1. Tl3OBr (Pm-3m): r2SCAN+rVV10 magnetic moment 0.0 μB/atom
2. KTeSe (I-42d): r2SCAN+rVV10 magnetic moment 0.0 μB/atom
3. RuO$_4$ (R3c, no. 161): r2SCAN+rVV10 magnetic moment 0.0 μB/atom
4. Ca3GeSe4 (Pmn21): r2SCAN+rVV10 magnetic moment 0.0 μB/atom
5. α-PbO2-type MgH$_2$: r2SCAN magnetic moment 0.0 μB/atom
6. SnBa$_2$TeO$_6$ (Fm-3m, no. 225): r2SCAN+rVV10 magnetic moment 0.0 μB/atom
7. PbCaBr$_4$ (P2$_1$2$_1$2, no. 18): rev-vdW-DF2 magnetic moment 0.0 μB/atom
8. Ti$_2$Na$_{12}$SiS$_{12}$ (P-42$_1$c, no. 114): LDA magnetic moment 0.0 μB/atom